First-principles data

According to r²SCAN, amorphous indium gallium oxide (In:Ga = 1:2 in atomic ratio) with interstitial hydrogen (structure 8, 180 atoms per cell) (remark: a learned potential made the glass; not checked against measurements) has a mean energy over all O sites, relative to the most stable form found (charge +1) of 1.02 eV and a standard deviation of the energy over all O sites (charge +1) of 0.41 eV.
According to r²SCAN, oxygen vacancy in 2:1:1 amorphous In-Ga-Zn oxide (In:Ga:Zn cation ratio) (structure 5, 171 atoms per cell) (remark: a learned potential made the glass; not checked against measurements) has a mean energy over all O sites, relative to the most stable form found (charge +2, each only locally relaxed) of 1.62 eV and a standard deviation of the energy over all O sites (charge +2, each only locally relaxed) of 0.69 eV.
According to r²SCAN, H_i defect in amorphous In-Ga-Zn oxide, cation ratio In:Ga:Zn = 3:1:1 (structure 4, 168 atoms per cell) (remark: a learned potential made the glass; not checked against measurements) has a mean energy over all O sites, relative to the most stable form found (charge +1) of 0.80 eV and a standard deviation of the energy over all O sites (charge +1) of 0.39 eV.
At the r²SCAN level, an O vacancy in amorphous In-Zn oxide (In:Zn = 1:5) (150-atom sample no. 5) (remark: a learned potential made the glass; not checked against measurements) shows a mean energy over all O sites, relative to the most stable form found (charge +2, each only locally relaxed) of 1.47 eV and a standard deviation of the energy over all O sites (charge +2, each only locally relaxed) of 0.47 eV.
At the r²SCAN level, amorphous indium zinc oxide (In:Zn = 1:3 in atomic ratio) with interstitial hydrogen (structure 3, 153 atoms per cell) (remark: a learned potential made the glass; not checked against measurements) shows a mean energy over all O sites, relative to the most stable form found (charge +1) of 1.24 eV and a standard deviation of the energy over all O sites (charge +1) of 0.40 eV.
At the r²SCAN level, interstitial hydrogen in low-density amorphous InGaZnO4 (4.75 g/cm³) (structure 7, 168 atoms per cell) (remark: a learned potential made the glass; not checked against measurements) shows a mean energy over all O sites, relative to the most stable form found (charge +1) of 1.02 eV and a standard deviation of the energy over all O sites (charge +1) of 0.37 eV.
According to r²SCAN, oxygen vacancy in 3:2:1 amorphous In-Ga-Zn oxide (In:Ga:Zn cation ratio) (structure 8, 174 atoms per cell) (remark: a learned potential made the glass; not checked against measurements) has a mean energy over all O sites, relative to the most stable form found (charge +2, each only locally relaxed) of 1.34 eV and a standard deviation of the energy over all O sites (charge +2, each only locally relaxed) of 0.65 eV.
At the r²SCAN level, H_i defect in amorphous In-Ga-Zn oxide, cation ratio In:Ga:Zn = 1:4:1 (structure 7, 174 atoms per cell) (remark: a learned potential made the glass; not checked against measurements) shows a mean energy over all O sites, relative to the most stable form found (charge +1) of 0.86 eV and a standard deviation of the energy over all O sites (charge +1) of 0.35 eV.
At the r²SCAN level, amorphous indium gallium oxide (In:Ga = 1:1 in atomic ratio) with interstitial hydrogen (structure 8, 180 atoms per cell) (remark: a learned potential made the glass; not checked against measurements) shows a mean energy over all O sites, relative to the most stable form found (charge +1) of 0.94 eV and a standard deviation of the energy over all O sites (charge +1) of 0.37 eV.
At the r²SCAN level, an O vacancy in amorphous In-Ga-Zn oxide (In:Ga:Zn = 10:1:1) (177-atom sample no. 4) (remark: a learned potential made the glass; not checked against measurements) shows a mean energy over all O sites, relative to the most stable form found (charge +2, each only locally relaxed) of 1.71 eV and a standard deviation of the energy over all O sites (charge +2, each only locally relaxed) of 0.62 eV.
According to r²SCAN, oxygen vacancy in 2:1:2 amorphous In-Ga-Zn oxide (In:Ga:Zn cation ratio) (structure 3, 161 atoms per cell) (remark: a learned potential made the glass; not checked against measurements) has a mean energy over all O sites, relative to the most stable form found (charge +2, each only locally relaxed) of 1.30 eV and a standard deviation of the energy over all O sites (charge +2, each only locally relaxed) of 0.64 eV.
At the r²SCAN level, amorphous indium gallium oxide (In:Ga = 1:5 in atomic ratio) with interstitial hydrogen (structure 5, 180 atoms per cell) (remark: a learned potential made the glass; not checked against measurements) shows a mean energy over all O sites, relative to the most stable form found (charge +1) of 0.84 eV and a standard deviation of the energy over all O sites (charge +1) of 0.32 eV.